DFT (PBE) run on Mg6ZnO7 [R-3m, no. 166], uniaxial strain ε = -1.6% along [0001] finished: hole effective mass (harmonic mean over directions) = 2.286 m_e, strain energy Es = 2.510 meV per atom, longitudinal stress in uniaxial tension (+) or compression (−) = -4.920 GPa
DFT (r2SCAN) run on Sc2InN3 [P-3m1, no. 164], uniaxial strain ε = +1% along [0001] finished: hole effective mass (harmonic mean over directions) = 0.420 m_e, strain energy Es = 1.340 meV per atom, longitudinal stress in uniaxial tension (+) or compression (−) = 3.664 GPa